Formula  Space group  System  Functional  Remark  Result
Mn2FeNi  P4mm  -  PBEsol  doubtful  volume per atom 11 A^3/atom
MnPtTe2  Pmma  under uniaxial strain of +2% in the [100] direction  PET-OMat-S (machine-learned potential)  -  strain-induced change in total energy 2.151 meV per atom; uniaxial stress σ (positive in tension) 1.512 GPa
HfZr3O8  I-42m  -  PBE  doubtful  harmonic average of the effective mass of holes over crystal directions 1.631 m_e
Ga2SbPSe6  -  2D form  r²SCAN  doubtful  ionization potential 5.4 eV
Ba3Ca3GaBiO2  P-4m2  -  r²SCAN  -  formation enthalpy -1.5 eV atom⁻¹
LaYFe2O6  P4/mmm  -  HSE06  -  magnetization M 1.0 μ_B/atom
Lu2NiB2  P4/mbm  -  PBE  -  formation enthalpy -0.3 eV atom⁻¹
Sn2SSe3  P-3m1  under biaxial strain of -1.5% in the (0001) plane  PBE+D3(BJ)  -  volume per atom 24 A^3/atom
defect chalcopyrite ZnGa2S4  I-4  +1% biaxial strain in the (001) plane  SCAN  -  computed band gap 2.8 eV
TaMo5  Cmmm  (001)-plane biaxial strain: +2%, cell clamped out of plane  vdW-DF-cx  doubtful: the average over energy may be far from the value at the Fermi level itself, and can even change the other way  density of electronic states g(E) within roughly 0.2 eV on either side of the Fermi level 0.554 states/eV per atom
Cs4CaMn3F12  R-3m  -  PBE+U  -  volume per atom 19 A^3/atom
W2SSeTe2  P3m1  under biaxial strain of +1.5% in the (0001) plane  rev-vdW-DF2  without LO-TO splitting  highest-frequency Γ mode without LO–TO splitting 375 cm⁻¹
Sn2PbSi5  Pm  under biaxial strain of +2.4% in the (001) plane  LAK  doubtful: so small a gap may close between the k-points  computed band gap 0.1 eV
HgZnSSe  R3m  at 4 GPa  optB88-vdW  -  frequency of the lowest Γ-point optical mode (negative values denote imaginary frequencies) -33.40 cm⁻¹
Co3Pt2Cu3  P-4m2  under uniaxial strain of +2.25% in the [001] direction  PBE  -  density of electronic states g(E) within roughly 0.2 eV on either side of the Fermi level 1.046 states/eV per atom; spin polarization P close to the Fermi level -62.90 %; maximum atom-resolved spin moment 1.774 μ_B
L10 FePt  P4/mmm  +0.8% biaxial strain in the (001) plane  MEAM (force field)  -  frequency of the lowest Γ-point optical mode (negative values denote imaginary frequencies) 176.4 cm⁻¹
InGaAlSb3  P3m1  -  PBEsol  -  formation enthalpy -0.1 eV atom⁻¹
Na2Tl3MnF9  Pmc21  -  PBE+U  -  volume per atom 17 A^3/atom
Sr2MgWO6  I4/m  -  PET-OMAD-S (machine-learned potential)  -  volume per atom 12 A^3/atom
CePbGa2O6  R32  -  MACE-MPA-0 (machine-learned potential)  -  volume per atom 12 A^3/atom
In2GaAl2P5  Cm  (010)-plane biaxial strain: -3%, cell clamped out of plane  WC  -  computed smallest direct gap 1.801 eV
TaMoS3Se  P3m1  under biaxial strain of +1% in the (0001) plane  optB88-vdW  -  density of electronic states g(E) within roughly 0.2 eV on either side of the Fermi level 0.451 states/eV per atom
ScTaBi2Cl2  P2/m  -  PBE+D3(BJ)  -  formation enthalpy -0.6 eV atom⁻¹
Pb2CdTe3  P-3m1  -  r²SCAN  -  volume per atom 33 A^3/atom